First-principles data

| Formula | Symmetry | Case | Method | Remark | Ionization potential [eV] | experiment |
|---|---|---|---|---|---|---|
| AlBN2 | - | two-dimensional crystal | PBE+D3 | - | 5.58 | - |
| ordered PbS0.6Se0.2Te0.2(11-20) surface | R3m, rhombohedral | 8.6 Å film | GGA-PBEsol | - | 4.69 | - |
| YNbO4(001) surface | P2/c, monoclinic | 10.5 Å film | PW91 | - | 7.07 | - |
| ordered Ga0.5Al0.5As(11-20) surface | P3m1, trigonal | 10.0 Å film | HSE06@PBE | - | 5.65 | - |
| BiSbTe3 | - | sheet | r²SCAN | - | 5.22 | - |
| diamond cubic Si(110) surface | - | 5.8 Å film, hydrogen-capped | GGA-PBEsol | - | 4.83 | - |
| BiSb(11-20) surface | R3m, rhombohedral | 13.3 Å film | PBEsol+D3 | - | 4.52 | - |
| Mg2SnSiN4 | I-4 | (100) surface, 11.8 Å film | HSE | - | 5.74 | - |
| rhombohedral NaNbO3(11-20) surface | R3c, rhombohedral | 11.0 Å film | PBE0@PBE | - | 8.05 | - |
| monoclinic InSe | C2/m | sheet, 3 layers | r²SCAN+D3(BJ) | - | 5.66 | - |
| ferroelectric orthorhombic HfO2(100) surface | - | 5.2 Å film | GGA-PBEsol | - | 3.94 | - |
| CuPt-type In0.5Al0.5P(11-20) surface | - | 4.0 Å film | GGA-PBEsol | - | 5.75 | - |
| ordered In0.4Al0.6As(100) surface | Imm2, orthorhombic | 6.2 Å film | PBE0@PBE | - | 5.93 | - |
| α-NaAlO2 | R-3m | (11-20) surface, 5.7 Å film | r²SCAN | - | 5.92 | - |
| ordered GaSe0.5S0.5 | P63mc, hexagonal | two-dimensional crystal, 2 layers | r²SCAN+rVV10 | doubtful | 5.75 | - |
| MgZn5O6(10-10) surface | P31m, trigonal | 4.9 Å film | HSE06@PBE | - | 7.63 | - |
| BaSrF4 | R-3m | (11-20) surface, 8.6 Å film | GGA-PBE | - | 6.45 | - |
| ordered Si0.5Ge0.5(100) surface | C2/c, monoclinic | 9.6 Å film, hydrogen-capped | r²SCAN | - | 4.79 | - |
| GaAlN2 | R3m | (11-20) surface, 9.5 Å film | GGA-PBE | - | 5.66 | - |
| ordered Ge0.25Si0.75(010) surface | Imm2, orthorhombic | 6.4 Å film, hydrogen-capped | GGA-PBEsol | - | 4.62 | - |
| SnSiGe2 | I-42d | (110) surface, 6.3 Å film, hydrogen-capped | GGA-PBE | - | 4.73 | - |
| MoSTe | P-3m1 | sheet, 4 layers | vdW-DF-cx | - | 5.10 | - |
| Be2BiI(11-20) surface | P3m1, trigonal | 4.1 Å film | GGA-PBE | doubtful: the cells may differ in a second way, such as a distortion that only some of them made, so their differences needn't come from the stated change | 5.17 | - |
| cubic AlAs(110) surface | - | 4.1 Å film | GGA-PBE | - | 5.63 | AlAs (F-43m): ionisation energy 6 eV |
| ordered WSe1.5Te0.5 | C2/m, monoclinic | two-dimensional crystal, 2 layers | PBE+D3(BJ) | - | 5.06 | - |
| 3C-SiC(110) surface | - | 15.5 Å film, hydrogen-capped | PBEsol+D3 | - | 5.02 | - |
| CuPt-type In0.5Ga0.5As(11-20) surface | - | 12.5 Å film | PBE+D3(BJ) | - | 4.86 | - |
| PbS | - | film with its surfaces parallel to the (110) planes, about 8 Å thick, with Sn for the outermost Pb | LDA | - | 5.20 | - |
| SrBiO2I(100) surface | Cmcm, orthorhombic | 11.7 Å film | GGA-PBEsol | - | 6.01 | - |
| CdTe | - | film with its surfaces parallel to the (10-10) planes, about 12 Å thick | SCAN | - | 5.53 | - |
| ordered ZnS0.5Se0.5(11-20) surface | R3m, rhombohedral | 7.8 Å film | HSE06@PBE | - | 6.61 | - |
| AuAgI2(11-20) surface | R3m, rhombohedral | 4.6 Å film | GGA-PBE | - | 4.92 | - |